{"formula": "non-crystalline GeS2", "case": "one H2O molecule, transition state with closest guest–host pair H···S at 2.27 Å, in one cell's bottleneck centred 1.6 Å from the nearest atom of the glass without the guest", "xc": "r2SCAN+rVV10", "remark": "a learned potential made the glass; a lower path may be missing", "net AIM charge on the molecule [e]": -0.01, "largest bond distance within the molecule [angstrom]": 0.972, "max. atomic displ. (host atoms) [angstrom]": 3.19, "host strain energy [eV]": 0.19, "strain energy still stored in the matrix after removal of the gas species [eV]": 0.06}
{"formula": "nickel monosilicide (NiSi)", "sg": "Pnma", "case": "vacancy-assisted antimony migration, substitutional on the Si site, paired with a Si vacancy, b < a < c setting", "xc": "optB86b-vdW on r2SCAN geometries", "remark": "not checked against measurements; an upper bound; activation energies built on it missed their lab check", "activation energy for migration in the [010] direction [eV]": 1.49, "E_m (3D), upper bound [eV]": 1.78, "maximum saddle-point energy of the dopant-moving jumps, with the lowest dopant–vacancy pair as zero [eV]": 0.78}
{"formula": "(2×1)-reconstructed Si(100) surface with each dimer atom capped by a single H", "case": "etch step I2(g) → I (held as an anion, near the surface but with no covalent bond to it) + I (on a further Si), with the surface's Si-Si parted, and Si-H formed (the first reaction of I2 near the Si-Si back bond of (*Si)SiI3; once the site has reacted with 2 HI), in-plane cell area of 1.18 nm²", "xc": "r2SCAN+rVV10", "change in the slab's outward dipole per simulation cell from the unreacted surface to the products before desorption [e Å]": -0.29}
{"formula": "gas-phase dissociation AlMe2(NiPr2)⁺ → AlMe2 + NiPr2⁺ (rearranged)", "xc": "ωB97M-V//ωB97X-D3(BJ)", "remark": "not checked against measurements", "fragmentation energy at 0 K [eV]": 1.44}
{"formula": "bare Rh(111)", "case": "ordered monolayer of the thiol C11H24S (R-SH → RS* + ½ H2, R = undecyl), 4.02 molecules per nm², 1 per cell", "xc": "optB88-vdW on rev-vdW-DF2 geometries", "remark": "this kind of calculation missed its lab check; such changes were mostly too negative; noisy by about 0.05 eV", "work function shift ΔΦ on coating [eV]": -1.56}
{"formula": "TaF5 + PH3 → Ta(PH2)F4 + HF (gas-phase protonolysis)", "xc": "ωB97X-D3(BJ)", "d(Ta–P) of the new bond in the first product [angstrom]": 2.49, "MBO(Ta–P) for the new bond in the first product": 1.12, "Hirshfeld charge of Ta in the first product [e]": 0.87, "r_H–F (new bond in product 2) [angstrom]": 0.93, "H–F Mayer bond order in the second product (new bond)": 0.97}
{"formula": "Ga7AlAs8", "sg": "F-43m", "case": "Ti on Ga's site, an ordered alloy, on the 24g site with 4 As neighbours at a mean 2.46 Å, with the pure elements as reservoirs", "xc": "r2SCAN with HSE06 band edges", "remark": "not checked against measurements", "formation energy with the Fermi level at midgap [eV]": 0.46, "defect charge state q (E_F at midgap) [e]": 0.00}
{"formula": "thermal ALD of Ru on Ru(10-11) from Ru(acac)2(CO)2, then O2", "case": "doses: 10 Pa for 2 s then 100 Pa for 10 s, with 5 s purges, acac: acetylacetonate", "xc": "a mean-field microkinetic model on optB88-vdW//rev-vdW-DF2 (worse than guessing on published processes)", "remark": "this model missed its lab check; the precursor already loosens a ligand as it lands; the model has no sink for the precursor's carbon, so any that stays limits growth; saturation is unsure, as dense layers rebuild the surface; no growth of Ru, with solid RuO2 favoured; that may be false, as this functional puts deposition too far uphill", "net growth per cycle (GPC) of Ru at 100 °C [atoms/nm²]": 0.00}
{"formula": "Al(N(CH3)2)(Me-amd) adsorbed on Al/Cu-terminated η2-CuAl(001) (axes b < c < a)", "case": "Me-amd: N,N'-dimethylacetamidinate", "xc": "rev-vdW-DF2", "d_min(Al–Cu), adsorbate Al to surface Cu [angstrom]": 2.39, "shortest Al_ads–Al_surf distance [angstrom]": 2.87, "d_min(N–Al), adsorbate N to surface Al [angstrom]": 1.99, "d_min(C–Al), adsorbate C to surface Al [angstrom]": 2.08, "d_max(Al-N) within the adsorbate [angstrom]": 1.97, "d_max(C-N) within the adsorbate [angstrom]": 1.55}
{"formula": "B1-MgO/B1-BeO (001) superlattice", "case": "cation planes per layer: 5 and 1, stress: zero, space group: P21, axes: pseudocubic with a ≤ b", "xc": "r2SCAN+rVV10", "remark": "this method missed its lab check; functionals give different space groups", "soft-mode share of the a-axis lattice permittivity": 0.65, "Δε_soft/ε_ion along b": 0.62}
{"formula": "a single Re adatom on Mo(110)", "xc": "GGA-PBEsol", "remark": "the same calculation in r2SCAN+rVV10 missed its lab check on barriers", "ΔE_hop, easy direction [eV]": 0.805}
{"formula": "BaO in the rock-salt structure with Ca occupying 4 of the 16 Ba sites in the cell", "case": "single stress-free SQS cell, P1, axes a_pc ≤ b_pc ≤ c_pc", "xc": "PBEsol on r2SCAN+rVV10 geometries", "remark": "not checked against measurements", "site-averaged aa component of the O Born effective charge tensor [e]": -2.66, "⟨Z*_bb⟩ of O [e]": -2.64, "site-averaged BEC of O along c [e]": -2.65}